First-principles data

PBEsol on r2SCAN+rVV10 geometries run on rutile (100) TiO2/SnO2 SL, (m, n) = (3, 3) cation planes, stress σ = 0, SG P2, ideal rutile basis (remark: this method missed its lab check) finished: ion-clamped dielectric constant in the a direction = 5.35, clamped-ion permittivity along the b axis = 5.65, high-frequency relative permittivity parallel to the c axis = 6.15
PBE0-D3(BJ) run on gaseous Ti(CH3)2Cp2 finished: minimum Ti–C distance between the central atom and the ligands = 2.148 Å, d_max(Ti-C), central Ti to ligand C = 2.41 Å, partial charge on the central Ti from intrinsic atomic orbitals = 1.25 e, net Bader charge on the Ti center = 1.82 e